Simulation summary

bond breaking in a free PbCl molecule to give neutral Pb and Cl atoms by r2SCAN-D4//ωB97X-D3(BJ) (remark: not checked against measurements; an atom's spin-orbit lowering may be too small) → BDE at 0 K 3.36 eV
third transition state in the aqueous cleavage of the Nb-N bond of NbO(OH)2-NHNbO(OH)2 (a cluster model of the oxidised surface of a nitride of Nb) by H3PO4, 3 further explicit waters, etchant at 1 mol/L, a path on which the metal first binds the new group; at this point: Nb-O forms by ωB97M-V/SMD//B3LYP-D4 → Nb-N Wiberg bond order (bond to the leaving group) 0.51, partial charge on the central Nb from IAO population analysis 1.82 e, intrinsic atomic orbital (IAO) charge of the departing nitrogen -0.95 e, Wiberg index of the developing Nb···O bond 0.08
SiO2 on Si(001) (model 2), Si atom (bonded to 1 H at 1.65 Å, 1 O at 1.72 Å and 3 Si at 2.39 to 2.43 Å; bonded to the added H; 2.1 Å into the Si from the interface) at interstitial H (charge -1; 3.1 Å into the Si from the interface) in a stack by HSE06 ΔSCF (remark: atoms' shifts narrowly missed their lab check; one small model of the interface; the frozen core made Si's shifts 12% too large in test molecules) → BE(Si 2p) − mean BE(Si 2p inside defect-free Si) 0.27 eV
aqueous [La(C₂H₄NO₂)(H₂O)₈]²⁺ ion, tricapped trigonal prismatic, singlet, ligand bound by 1 carboxyl O; ligand, in any protonation state: glycinate by ωB97M-V/SMD//B3LYP-D4 with 12 explicit outer waters → total intrinsic atomic orbital (IAO) charge on the outer waters 0.42 e
Ga₂O₃ in the amorphous state, Ga atom (bonded to 5 O at 1.87 to 1.96 Å) (the higher in coupling of 2 such), pristine, quenched model 3 by HSE06 on r2SCAN geometries (remark: such values missed their lab check; a learned potential made the glass) → NQCC C_Q for Ga-71 15.4 MHz
bare Ir(111), C atom (in C14H17Ru; bonded to 3 H and C; 3.3 Å above the adsorbate-free surface's top heavy atom) of reacted Ru(EtCp)2 (split into C14H17Ru (on Ir) and H (on Ir)), coverage 0.98 per nm² by r2SCAN+rVV10 (remark: other products may be lower) → shortest C-H bond distance 1.09 Å, distance from C to its farthest bonded H neighbor 1.10 Å, carbon–carbon bond length 1.52 Å
AlH(CH₃)₂Cl* + Ti(CH₃)Cl₂* → Ti(CH₃)₂Cl₂* + AlH(CH₃)Cl* on Al₃Ti(110) (Al termination) by r2SCAN+rVV10//rev-vdW-DF2 (remark: the same calculation in rev-vdW-DF2 missed its lab check; may include the slab's own magnetism) → Ea relative to separately adsorbed reactants 0.67 eV
wurtzite BeO alloyed with Zn at 8.33% of the cation sites, fully relaxed, single Be₄₄Zn₄O₄₈ SQS by r2SCAN+rVV10 → calculated density 3.433 g/cm^3, effective polar phonon wavenumber perpendicular to c 689 1/cm, effective polar optical phonon frequency parallel to the c axis 651 1/cm
boron impurity at the CSL Σ5 (210)[001] symmetric tilt boundary in fcc rhodium, 0.81 nm² per solute atom by DFT-r2SCAN (remark: only its sign was checked against measurements; the host has moments that may be an artifact) → Rice-Wang ΔW_sep per solute, most favorable free-surface site on either side of the fracture (< 0 embrittling) 0.21 eV, change in work of separation per unit area (solute at its most stable site on either fracture surface) 0.04 J m⁻²
cubic tantalum (space group Im3̄m, No. 229), vacancy-mediated aluminum diffusion, substitutional on the Ta site, paired with V_Ta by optB86b-vdW on r2SCAN geometries (remark: not checked against measurements) → migration barrier in all three dimensions 0.85 eV, energy of the highest solute–vacancy exchange transition state above the lowest-energy solute–vacancy pair 0.68 eV, Eb(solute–vacancy), with Eb > 0 for attraction 0.37 eV
4H-silicon carbide, oxygen interstitial (Oᵢ), 4H polytype, charge -1, spin 1/2, about Cs symmetry, nucleus: C with 4 Si at 1.86 to 1.87 Å, 1.86 Å from the atom with the most spin, mean of 2 alike by PBEsol on HSE06 geometries (remark: this charge is never the stable one; probably depends on the cell's size) → isotropic HFCC for ¹³C 25.8 MHz, axial component b of the carbon-13 hyperfine tensor (A∥ = a + 2b) 0.84 MHz, integrated spin magnetization in the atom's Voronoi volume 0.025 electrons
abstraction reaction CuCl(g) + SiCl₃(g) → Cu(g) + SiCl₄(g) by PBE0-D3(BJ)//ωB97X-D3(BJ) (remark: the same calculation in ωB97M-V missed its lab check on activation energies) → enthalpy barrier at 298 K with respect to the free reactants on the doublet potential energy surface -68.8 kJ mol⁻¹
bilayer of α-In2Se3-type Ga2S3 (fourfold side down) sliding from AbBcA BcCaB to AbBcA CaAbC stacking, site order: bottom to top, uppercase = anion by DFT (LDA) (remark: not checked against measurements; a change to the β form may be easier than sliding) → sliding barrier (out of AbBcA BcCaB stacking) 16.66 meV per unit cell, sliding barrier per area (out of AbBcA BcCaB stacking) 1.523 meV/Å², sliding barrier (out of AbBcA CaAbC stacking) 12.76 meV per unit cell
4-atom ruthenium cluster on the bare (110) surface of rutile TiO₂, no reaction with the surface by rev-vdW-DF2 (remark: the same calculation in r2SCAN+rVV10 missed its lab check; depends on the slab's thickness) → energy of the heaped or upright form less the flat-lying form -0.04 eV
clean RuO₂(110) with adsorbed CF₃COOH, coverage 0.85 per nm², reacted: split into C2O2F3 (on Ru) and H (on O), 1 O-H bond opened by rev-vdW-DF2 (remark: the same calculation in r2SCAN+rVV10 missed its lab check; other products may be lower) → reactive adsorption energy E_ads vs. gas-phase adsorbate (more negative = stronger binding) -2.71 eV
MoBr4 adsorbed on Mo(321) by optB88-vdW//rev-vdW-DF2 (remark: the same calculation in rev-vdW-DF2 missed its lab check on binding energies) → harmonic Gibbs free energy of adsorption at 10 Pa and 200 °C -5.03 eV, harmonic Gibbs free energy of adsorption at 10 Pa and 300 °C -4.74 eV, harmonic Gibbs free energy of adsorption at 10 Pa and 400 °C -4.46 eV